DFT results

## gallium zinc oxide (amorphous, 1 Ga per 5 Zn), O atom (bonded to 4 Zn; 2.69 Å from the defect) at an O vacancy (charge +2; the missing O was bonded to 1 Ga and 3 Zn; nearest metals Zn at 2.3 Å, Zn at 2.4 Å, Ga at 2.7 Å, Zn at 2.7 Å and Zn at 3.2 Å)
DFT (r2SCAN) results
remark: such values missed their lab check; a learned potential made the glass
nuclear quadrupole coupling constant C_Q of ¹⁷O: -2.00 MHz
EFG asymmetry parameter η: 0.39

## a Si dangling bond (backed by three Si) near the interface of Al2O3 on Si(001), 0.9 Å into the Si from interface 1, the upper (001) face of Si against Al2O3, total charge 0, reaction: Si• + HF → Si-F + H
DFT (r2SCAN) results
remark: one path at one site in one model; the released atom ends up bonded, not free; not checked against measurements
E_FS relative to neutral DB + HF(g): -0.30 eV
E(separated products) − E(separated reactants): 0.60 eV

## deposition reaction MoI4 + 3 SiH3N(CH3)2 → MoSi2 + SiI4 + 3 CH3NCH2 + 6 H2 (solid MoSi2, all other species gaseous)
RPBE//rev-vdW-DF2 results
remark: this method missed its lab check, putting depositions too far uphill
electronic energy change of the reaction, ΔE: 0.98 eV
Gibbs reaction energy at 200 °C, all gases at 1 bar each: -2.94 eV
Gibbs reaction energy at 300 °C, all gases at 1 bar each: -3.61 eV
Gibbs reaction energy at 400 °C, all gases at 1 bar each: -4.28 eV

## ethylcyclopentadiene dehydrogenation (EtCpH* → EtCp* + H*) on Ni(111), EtCpH: 1-ethylcyclopentadiene
harmonic transition-state theory on RPBE//rev-vdW-DF2 results
log10 of the forward rate constant in s⁻¹ at 200 °C: 10.4
log10 of the forward rate constant in s⁻¹ at 300 °C: 10.9
log10 of the forward rate constant in s⁻¹ at 400 °C: 11.3
base-10 logarithm of the per-site reverse rate constant in s⁻¹ at 300 °C and unit coverages: 4.4
log10 of the reaction probability per incident gas molecule at 300 °C: -8.0

## the sublimation Nb2Cl10(s) → Nb2Cl10(g), molecular crystal, space group P21/c, 2 formula units per primitive cell
r2SCAN+rVV10//rev-vdW-DF2 results
remark: the same calculation in rev-vdW-DF2 missed its lab check on differences between like compounds
sublimation energy at 0 K without ZPE: 121.3 kJ/mol
ΔH_sub(298 K): 116.2 kJ/mol

## (001)-oriented SrTiO3/CaHfO3 perovskite superlattice, 1 and 1 cation planes in turn, stress-free, space group Pc, pseudocubic axes a ≤ b
PBEsol on r2SCAN+rVV10 geometries results
remark: not checked against measurements
mean Sr Born charge Z* parallel to a: 2.51 e
⟨Z*_bb⟩ of Sr: 2.51 e
mean Sr Born charge Z* parallel to the c axis: 2.50 e
mean Ca Born charge Z* parallel to a: 2.50 e
⟨Z*_bb⟩ of Ca: 2.50 e
mean Ca Born charge Z* parallel to the c axis: 2.47 e

## electron-induced dipolar dissociation of gaseous GeF2(OH)2 into F⁻ and GeF(OH)2⁺
B2GP-PLYP-D3(BJ)//ωB97X-D3(BJ) results
remark: not checked against measurements
E_th (thermochemical, 0 K): 10.43 eV

## wurtzite AlN in P63mc, vacancy of Al next to a vacancy of N, charge -1, spin 1/2, about Cs symmetry, nucleus: Al with 4 N at 1.85 to 1.91 Å, 3.03 Å from the atom with the most spin, mean of 2 alike
PBEsol on HSE06 geometries results
²⁷Al quadrupolar coupling constant: -3.31 MHz
Voronoi spin population of the atom: 0.005 electrons

## ordered Sc0.125Al0.875N in Cm, monoclinic, substitutional oxygen impurity at the nitrogen site (ON), ordered alloy, substitution at a 2a site surrounded by 3 aluminum and 1 scandium atoms, on average 1.92 Å away
DFT (r2SCAN) results
remark: this charge state isn't settled
shortest O–Al bond length, q = 0: 1.83 angstrom
displacement of O from the lattice site in charge state 0: 0.24 angstrom

## gas-phase dissociative ionization e⁻ + Al(iPr)Cl2 → AlCl2⁺ + iPr + 2 e⁻
ωB97M-V//ωB97X-D3(BJ) results
remark: not checked against measurements
E_th (thermochemical, 0 K): 10.93 eV

## nickel silicide NiSi in Pnma, orthorhombic, nitrogen trapped by the nickel vacancy, N coordinated by 3 Si and 1 Ni, vacancy formation energy included, N referenced to N2 gas and removed Ni to elemental Ni
r2SCAN+rVV10 on rescaled r2SCAN geometries results
remark: not checked against measurements
energy of solution ΔE_sol (ZPE not included): 1.90 eV
solution energy including r2SCAN zero-point energy: 1.93 eV

## BH2F on Mo(321)
detailed balance with unit sticking on optB88-vdW//rev-vdW-DF2 results
remark: the same calculation in rev-vdW-DF2 missed its lab check on binding energies
log10 k_des (s⁻¹) at 200 °C: -3.0
log10 k_des (s⁻¹) at 300 °C: 0.4
log10 k_des (s⁻¹) at 400 °C: 2.8